{"formula": "antifluorite beryllium carbide", "case": "C-site vacancy", "xc": "HSE", "remark": "further charges may be stable", "(2+/+) thermodynamic transition level above the valence band edge [eV]": 1.56, "(2+/+) thermodynamic transition level below the conduction band edge [eV]": 0.36}
{"formula": "ordered Mg0.75Cd0.25Te", "sg": "P-4m2", "case": "Te-site vacancy, 2g site at (0, 0.5, 0.63)", "xc": "HSE", "(2+/0) thermodynamic transition level above the valence band edge [eV]": 1.33, "(2+/0) thermodynamic transition level below the conduction band edge [eV]": 1.44, "(0/-) thermodynamic transition level above the valence band edge [eV]": 2.61, "(0/-) thermodynamic transition level below the conduction band edge [eV]": 0.17, "(-/2-) thermodynamic transition level above the valence band edge [eV]": 2.74, "(-/2-) thermodynamic transition level below the conduction band edge [eV]": 0.03}
{"formula": "kyanite-type Al2GeO5", "case": "H interstitial", "xc": "DD-RSH-CAM", "(+/-) thermodynamic transition level above the valence band edge [eV]": 6.00, "(+/-) thermodynamic transition level below the conduction band edge [eV]": 2.12}
{"formula": "Na3SbO3", "sg": "I-43m", "case": "Sb on Na's site", "xc": "r2SCAN with HSE06 band edges", "(-/2-) thermodynamic transition level above the valence band edge [eV]": 3.65, "(-/2-) thermodynamic transition level below the conduction band edge [eV]": 0.43}